DFT results

Formula & Space group & System & Theory & Remark & Result \\
\hline
Sc$_4$GeSe$_3$ & I4/mmm, #139 & neutral Ge vacancy defect (Vac$_{\mathrm{Ge}}$), 32-site supercell & DFT-HSE06 & - & density of states within about 0.4 eV of the Fermi energy 0.411 states/eV per atom \\
GaKSe$_2$(001) & C2/c, #15 & film 16.1 angstroms in thickness & HISS & doubtful: it includes the strain energy of another functional's geometry & surface energy σ 0.32 J/m^2 \\
InPdTi$_6$ & Pm$\bar{3}$, #200 & neutral Pd vacancy defect (Vac$_{\mathrm{Pd}}$), 32-site supercell & DFT-PBEsol & - & density of states within about 0.4 eV of the Fermi energy 1.310 states/eV per atom \\
gamma′-trinickel aluminide & Pm$\bar{3}$m, #221 & Sb-on-Al substitution (Sb$_{\mathrm{Al}}$), 1 in every 8 substituted & MS-PBEl & doubtful & net spin magnetic moment per cell 6.473 μ_B \\